O vacancy near the interface of Hf₀.₅Zr₀.₅O₂/SiO₂ on Si(001), 1.8 Å into the amorphous Hf0.5Zr0.5O2 from interface 3, the second interface of SiO2 with Hf0.5Zr0.5O2, at a site bonded to 1 Hf + 1 Si | HISS (remark: one site in one model; one charge is only metastable; not converged with the cell's size; the same calculation in HSE06 missed its lab check) | trap energy E_T − E_V for the +1/0 transition, referenced to the Si valence band -1.57 eV
regular Si-Si bond with added H and OH near the interface of nitrided SiO2 on Si(001), 1.2 Å from interface 1 on the Si side | HSE06 (remark: one site in one model; one charge is only metastable; a lower structure may be missing; its rebonding leaves an atom further out short of a bond; the defect moves or rebonds away from this site; this method missed its lab check) | trap energy E_T − E_V for the 0/-1 transition, referenced to the Si valence band 2.67 eV | trap energy E_T − E_V for the 0/-2 transition, referenced to the Si valence band 2.10 eV | trap energy E_T − E_V for the -1/-2 transition, referenced to the Si valence band 1.54 eV
interstitial H near the Si₃N₄/Si(001) interface, 0.3 Å into the Si from interface 2, bonded to 1 N at charge +1, bonded to 1 N at charge -1 | TASK (remark: one site in one model; the H stays a proton, with its electrons on the stack's own atoms; the same calculation in HSE06 missed its lab check) | trap energy E_T − E_V for the +1/0 transition, referenced to the Si valence band 0.65 eV
V_Si near the HfO₂/Si(001) interface, 0.3 Å into the Si from interface 1, the upper (001) face of Si against HfO2, at a site bonded to 2 O + 2 Si | HSE06 (remark: one site in one model; one charge is only metastable; includes a wider rearrangement of the stack; not converged with the cell's size; this method missed its lab check) | trap energy E_T − E_V for the 0/-1 transition, referenced to the Si valence band 1.44 eV | (0/-1) charge transition level below the CBM of Si -0.32 eV | thermodynamic transition level ε(0/-1) relative to the valence band maximum of amorphous HfO₂ 3.62 eV | trap level (0/-1) below E_C of a-HfO₂ 1.94 eV | trap energy E_T − E_V for the -2/-3 transition, referenced to the Si valence band 1.57 eV | (-2/-3) charge transition level below the CBM of Si -0.44 eV
interstitial H near the interface of HfO2/SiO2 on Si(001), 6.5 Å into the Si from interface 1, the upper (001) face of Si against SiO2, bonded to 2 Si at charge +1, bonded to 1 Si at charge -1 | HISS (remark: one site in one model; a metastable level in HSE06; the same calculation in HSE06 missed its lab check) | trap energy E_T − E_V for the 0/-1 transition, referenced to the Si valence band 0.97 eV
interstitial H near the Si₄O₅N₂/Si(001) interface, site in a-Si₄O₅N₂ at 0.5 Å from interface no. 1, coordinated by 1 Si in the +1 state and by 1 Si in the -1 state | HSE06 (remark: one site in one model; one charge is only metastable; includes a wider rearrangement of the stack; a lower state of another sort isn't counted; the H stays a proton, with its electrons on the stack's own atoms; not converged with the cell's size; this method missed its lab check) | trap energy E_T − E_V for the +1/0 transition, referenced to the Si valence band 1.17 eV | (+1/0) charge transition level below the CBM of Si -0.04 eV | thermodynamic transition level ε(+1/0) relative to the valence band maximum of amorphous Si₄O₅N₂ 3.64 eV | trap level (+1/0) below E_C of a-Si₄O₅N₂ 2.36 eV | trap energy E_T − E_V for the 0/-1 transition, referenced to the Si valence band -0.12 eV | (0/-1) charge transition level below the CBM of Si 1.25 eV
Si dangling bond (backed by two Si and one O) with P in place of the Si near the interface of Al2O3 on Si(001), 0.6 Å below the upper Al₂O₃/Si(001) interface (interface 1), in the Si | r2SCAN (remark: one site in one model; the same calculation in HSE06 missed its lab check) | trap energy E_T − E_V for the 0/-1 transition, referenced to the Si valence band 0.16 eV
near-interface N vacancy in Si₂N₂O/Si(001), layer: amorphous Si₂N₂O, distance from interface 2: 2.6 Å, bonded atoms: 3 Si | HISS (remark: one site in one model; one charge is only metastable; the defect moves or rebonds away from this site; a lower state of another sort isn't counted; the same calculation in HSE06 missed its lab check) | trap energy E_T − E_V for the 0/-1 transition, referenced to the Si valence band 1.83 eV